First-principles data

Calculations on K2ZrBr4Cl2 (C2/m) with r²SCAN+rVV10 shifted to the HSE06 gap yield a refractive index at long wavelengths of 1.87, an electronic permittivity of 3.50, a refractive index at 589 nm of 1.93, a birefringence at long wavelengths of 0.053, a birefringence at 589 nm of 0.068 and a Abbe number of 19.